* orthorhombic barium trisulfide (BaS3) (Aea2), (100) facet, t_film = 10.3 Å: r2SCAN+SOC E_vac − E_VBM 4.45 eV
* cubic CaZrF6 (Fm-3m), (001) surface, 4.3 Å film: r2SCAN meta-GGA E_vac − E_VBM 9.28 eV
* TlSe-type KInS2 (101) surface, t_film = 12.6 Å: DFT-LDA E_vac − E_VBM 4.85 eV
* rhombohedral Ba2AuP (11-20) surface (R-3m), t_film = 4.6 Å: DFT (PBEsol) E_vac − E_VBM 3.24 eV
* trigonal Na2LiCoH6 (11-20) surface (P-3m1), t_film = 10.0 Å: r2SCAN+rVV10 E_vac − E_VBM 4.51 eV
* Al3BNP3 (Cm), (010) surface, 3.5 Å film: r2SCAN meta-GGA E_vac − E_VBM 5.95 eV
* imiterite (Ag2HgS2) (P21/c), (010) facet, t_film = 11.8 Å: r2SCAN+SOC E_vac − E_VBM 5.60 eV
* monoclinic Ga4SiO8 (001) surface (C2/m), t_film = 7.5 Å: r2SCAN meta-GGA E_vac − E_VBM 6.95 eV